Simulation summary

With PET-MAD-S 1.6 (machine-learned potential), we obtain for C<sub>2</sub>N<sub>2</sub>Nb<sub>3</sub>V (space group P-6m2) a ΔE<sub>f</sub> of -0.8 eV per atom.

With revPBE, we obtain for Si2CGe (space group Pmn21) (remark: doubtful: it includes the strain energy of another functional's geometry) a ΔE<sub>f</sub> of 0.2 eV per atom.

With PET-OMAD-S (machine-learned potential), we obtain for ordered Hf<sub>0.25</sub>Zr<sub>0.75</sub>N (space group Pm-3m) a ΔE<sub>f</sub> of -2.0 eV per atom.

With r2SCAN, we obtain for Ge<sub>4</sub>O<sub>16</sub>Si<sub>2</sub>SnZr (space group Cm) a ΔE<sub>f</sub> of -2.3 eV per atom.

Measurements on TaAl3 (I4/mmm) find a formation enthalpy of -95.3 kJ/mol (298 K, Knudsen effusion mass spectrometry). Calculations on D022 tantalum trialuminide with PBEsol yield a ΔE<sub>f</sub> of -0.3 eV per atom.

Calculations on Hg<sub>3</sub>Li<sub>8</sub>Na<sub>4</sub>Pb (space group Pm-3m) with RPBE (remark: doubtful: it includes the strain energy of another functional's geometry) yield a ΔE<sub>f</sub> of -0.3 eV per atom.

Calculations on chromium(III) telluride (Cr<sub>2</sub>Te<sub>3</sub>) (space group R-3) with PET-OMat-S (machine-learned potential) yield a ΔE<sub>f</sub> of -0.2 eV per atom.

With PBE, we obtain for AlAs<sub>3</sub>Ga<sub>2</sub> (space group P3m1) a ΔE<sub>f</sub> of -0.4 eV per atom.